| Formula | Symmetry | Functional | Result |
|---|---|---|---|
| RbBePO4 | Pna21 | at 0 K, r2SCAN | largest clamped Pockels coefficient r 0.66 pm/V; largest clamped n³r over the permittivity along the field 0.39 pm/V; clamped n³r in the best direction 2.52 pm/V |
| AgAlCdTe3 | Cm | at 0 K, r2SCAN | largest clamped Pockels coefficient r 7.77 pm/V; clamped n³r over the permittivity along the field in the best direction 16.34 pm/V; largest clamped n³r 167.1 pm/V |
| GaHo3S6 | Cmc21 | at 0 K, r2SCAN | largest clamped Pockels coefficient r 2.56 pm/V; largest clamped n³r over the permittivity along the field 3.09 pm/V; clamped n³r in the best direction 39.0 pm/V |
| AlCuTe4Zn2 | I-42m | at 0 K, r2SCAN | largest clamped Pockels coefficient r 3.71 pm/V; clamped n³r over the permittivity along the field in the best direction 8.42 pm/V; largest clamped n³r 87.6 pm/V |
| Cu2S3SeSiZn | Cm | at 0 K, r2SCAN | largest clamped Pockels coefficient r 1.27 pm/V; largest clamped n³r over the permittivity along the field 2.63 pm/V; clamped n³r in the best direction 25.0 pm/V |
| As4Si3 | P-43m | at 0 K, r2SCAN | largest clamped Pockels coefficient r 4.32 pm/V; clamped n³r over the permittivity along the field in the best direction 14.649 pm/V; largest clamped n³r 212.0 pm/V |
| GaAl7N8 | Cm | at 0 K, r2SCAN | largest clamped Pockels coefficient r 2.07 pm/V; largest clamped n³r over the permittivity along the field 2.11 pm/V; clamped n³r in the best direction 19.5 pm/V |
| CdS4Zn3 | P-43m | at 0 K, r2SCAN | largest clamped Pockels coefficient r 2.52 pm/V; largest clamped n³r over the permittivity along the field 3.66 pm/V; clamped n³r in the best direction 32.2 pm/V |
| AgSScSe | R3m | at 0 K, r2SCAN | largest clamped Pockels coefficient r 2.57 pm/V; clamped n³r over the permittivity along the field in the best direction 2.99 pm/V; largest clamped n³r 58.6 pm/V |
| thulium borate | Ama2 | at 0 K, r2SCAN | largest clamped Pockels coefficient r 3.14 pm/V; largest clamped n³r over the permittivity along the field 1.90 pm/V; clamped n³r in the best direction 19.8 pm/V |
| cristobalite-like germanium diselenide | I-42d | at 0 K, r2SCAN+rVV10 | largest clamped Pockels coefficient r 7.73 pm/V; largest clamped n³r 141.8 pm/V; clamped n³r over the permittivity along the field in the best direction 14.809 pm/V |
| Ag2S3 | Fdd2 | at 0 K, r2SCAN+rVV10 | largest clamped Pockels coefficient r 2.42 pm/V; largest clamped n³r 50.7 pm/V; clamped n³r over the permittivity along the field in the best direction 5.56 pm/V |
| O2Rb2Sn | P212121 | at 0 K, r2SCAN+rVV10 | largest clamped Pockels coefficient r 0.57 pm/V; largest clamped n³r 3.9 pm/V; clamped n³r over the permittivity along the field in the best direction 0.59 pm/V |
| potassium pentavanadate | P31m | at 0 K, r2SCAN+rVV10 | largest clamped Pockels coefficient r 15.47 pm/V; clamped n³r in the best direction 122.1 pm/V; largest clamped n³r over the permittivity along the field 8.77 pm/V |
| Al2BeN4Si | I-42m | at 0 K, r2SCAN | largest clamped Pockels coefficient r 0.79 pm/V; largest clamped n³r over the permittivity along the field 0.81 pm/V; clamped n³r in the best direction 7.0 pm/V |
| MgCdZn2Te4 | I-4 | at 0 K, r2SCAN+rVV10 | largest clamped Pockels coefficient r 4.18 pm/V; clamped n³r in the best direction 75.8 pm/V; largest clamped n³r over the permittivity along the field 7.95 pm/V |
| F6LiRbTi | P21/c | at 0 K, the Pockels tensor | largest clamped Pockels coefficient r 0.00 pm/V; clamped n³r in the best direction 0.0 pm/V; largest clamped n³r over the permittivity along the field 0.00 pm/V |
| Ca3O12Sn4Sr | Pm | at 0 K, r2SCAN+rVV10 | largest clamped Pockels coefficient r 0.27 pm/V; largest clamped n³r 2.1 pm/V; clamped n³r over the permittivity along the field in the best direction 0.15 pm/V |
| 2H-silicon carbide | - | at 0 K, r2SCAN | largest clamped Pockels coefficient r 0.53 pm/V; largest clamped n³r over the permittivity along the field 0.89 pm/V; clamped n³r in the best direction 9.5 pm/V |
| AgAsO2 | Pna21 | at 0 K, r2SCAN | largest clamped Pockels coefficient r 8.75 pm/V; largest clamped n³r 89.5 pm/V; clamped n³r over the permittivity along the field in the best direction 5.35 pm/V |